Simulation summary

When Zn3CdSSe2Te [Pm] is calculated with HSE06 (remark: doubtful: it includes the strain energy of another functional's geometry), the energy of mixing from Cd4SSe2Te and Zn4SSe2Te in the Amm2 structure is 17.10 meV/atom.